First-principles data

Si(001)-(2×1):H surface, loss peak (mostly the Ge-H stretch of GeH2 bonded to two Si; the higher in wavenumber of 2 such) in the infrared difference spectrum (after less before, reacting groups only, field normal to the surface, 20 cm-1 line width) of the step H* + H* → H2(g) (with both atoms from the first of two neighbouring top atoms that aren't dimerised (SiH-H and GeH-H); each site atom also has an outer H), 2.4 nm² cell
functional: r2SCAN+rVV10
remark: the product may have lower forms
harmonic vibrational frequency: 2122 cm^-1